DFT results

We ran MS1 on the (110) surface of InTaO₃ (space group C2/m) (12.5 Å film) and found that its IP is 5.6 eV.

When a (100) film of Pd8Au3 (about 8 Å thick ({510} on the underlying cubic axes), with Ni for the outermost Pd) is calculated with DFT (r2SCAN), the electronic density of states near the Fermi level (within about 0.2 eV) is 0.936 states/eV per atom, the spin polarization ratio near the Fermi energy is -24.45 % and the highest spin magnetic moment among all atomic sites is 1.288 Bohr magnetons.

When Bi substituting for Sn in Ba2CaSnSe4 (space group P2/m) (1 in 4) is calculated with TASK, the total spin magnetic moment of the cell is 1 Bohr magnetons and the highest spin magnetic moment among all atomic sites is 0.278 Bohr magnetons.

We ran r2SCAN+SOC on La substituting for vanadium in VRh₃ (space group Pm3̄m) (1 in 8) and found that its electronic density of states near the Fermi level (within about 0.4 eV) is 0.717 states/eV per atom.

We ran DFT (r2SCAN) on CaZn (space group R3̄m) and found that its electronic density of states near the Fermi level (within about 0.2 eV) is 0.714 states/eV per atom and its average v_F is 5.247 10⁵ m/s.

When a sheet of Y2CI2 (space group R-3m) (1 layer) is calculated with rVV10, the IP is 5.2 eV.

When Ga₆AsP₅ (space group R3) is calculated with DFT (r2SCAN), the formation enthalpy is -0.5 eV per atom.

When IrNiO₄ (space group P2/c) is calculated with DFT (r2SCAN) (remark: doubtful), the a is 4.371 Å, the b is 5.485 Å, the lattice constant c is 4.980 Å, the crystal density is 8.762 g/cm3, the average nearest-neighbor distance ⟨d_NN⟩ is 1.917 Å and the cell angle beta (conventional cell) is 91.20 °.

When ordered PdSe₀.₅S₁.₅ (space group Pc) is calculated with rVV10, the cell volume per atom is 21 Å³ per atom.

We ran hybrid DFT (HSE06) on a neutral C interstitial in ordered Sn₀.₅Si₂Ge₁.₅C (space group Cm) (30-atom cell, from the pure elements) (remark: doubtful: it includes the strain energy of another functional's geometry) and found that its formation energy is 1.2 eV.

When Ga₅P₃Se₃ (space group Pm) is calculated with DFT (r2SCAN), the calculated largest eigenvalue gap in the neighborhood of the Fermi level is 1.073 eV and the calculated gap between the highest occupied and lowest unoccupied levels is 1.073 eV.

We ran DFT (PBEsol) on Se substituting for Bi in Li₂Ba₂SbBi (space group P6̄m2) (1 in 4) and found that its substitutional energy is -1.0 eV.

We ran PET-MAD-S 1.6 (machine-learned potential) on Ba₂SrCd₆N₆ (space group P3̄1m) and found that its bulk modulus B is 91 GPa.

When Ti substituting for Ta in TaRhAl₂ (space group P4/mmm) (1 in 8) is calculated with TPSS (remark: doubtful: it includes the strain energy of another functional's geometry), the substitutional energy is -0.5 eV.

We ran DFT (r2SCAN) on ZrIr₂Co (space group C2/m) and found that its a is 5.511 Å, its b is 5.512 Å, its lattice constant c is 3.847 Å, its crystal density is 15.19 g/cm3, its average nearest-neighbor distance ⟨d_NN⟩ is 2.738 Å and its average distance from Zr to its 12 nearest neighbors is 2.744 Å.

When Rh6Ni5 (space group P-1) is calculated with DFT (PBEsol), the electronic density of states near the Fermi level (within about 0.4 eV) is 1.676 states/eV per atom, the spin polarization ratio near the Fermi energy is -4.92 % and the highest spin magnetic moment among all atomic sites is 0.342 Bohr magnetons.

We ran DFT (r2SCAN) on the (0001) surface of BaMn3As3 (space group P63/m) (6.1 Å film) (remark: doubtful) and found that its conduction band minimum below the vacuum level is 4.1 eV.

We ran DFT (r2SCAN) on the (100) surface of Hf₄AlP (space group I422) (6.5 Å film) and found that its average nearest-neighbor distance ⟨d_NN⟩ is 2.654 Å, its vertical distance between the film's topmost and bottommost nuclei is 4.901 Å and its closest atom–atom distance is 2.618 Å.

When YCu₂O₄ (space group I4₁/a) is calculated with BLYP (remark: doubtful: the run may have ended in a false, metastable or unconverged electronic or spin state), the net spin moment is 0.0 μB/atom.

We ran DFT (r2SCAN) on a neutral Bi-on-Sb antisite in Ag4BiSb (space group F-43m) (48-atom cell) (remark: doubtful) and found that its electronic density of states near the Fermi level (within about 0.4 eV) is 0.392 states/eV per atom.

We ran BEEF-vdW on neutral interstitial N in Sc₄Rh₃Cu (space group P4/mmm) (32-atom cell) and found that its electronic density of states near the Fermi level (within about 0.4 eV) is 0.489 states/eV per atom.

We ran r2SCAN+D3(BJ) on neutral Y on the In site in a sheet of YInI₆ (32-atom cell, from the pure elements) (remark: doubtful: it includes the strain energy of another functional's geometry) and found that its formation energy is -4.2 eV.

When the (001) surface of Hf2CrN3 (space group I4/mmm) (19.7 Å film) is calculated with PBEsol+DMFT, the largest local d moment surviving at long times in the paramagnet is 2.815 Bohr magnetons and the largest instantaneous d-shell moment m_inst is 3.161 Bohr magnetons.

When In substituting for Au in MgAu₂Sn (space group P4/mmm) (1 in 16) is calculated with DFT (r2SCAN), the a is 3.649 Å, the lattice constant c is 5.955 Å, the mean distance between the dopant and its 14 nearest neighbours is 3.220 Å and the per-atom volume change ΔV/V_0 is 1.840 %.